α-cristobalite SiO₂(101) surface with 4.9 single silanol groups per nm², band of the bend of OH bonded to Ir and Si (one mode per cell) at the reacting site after the step O-H* + Ir(EtCp)(cod) → O-Ir(cod)* + EtCpH (cod = 1,5-cyclooctadiene), A_cell = 1.6 nm² by DFT (PBEsol) (remark: not checked against measurements; another conformer than in r2SCAN+rVV10; the product may have lower forms) → IR intensity per cell with the field normal to the surface 76 km/mol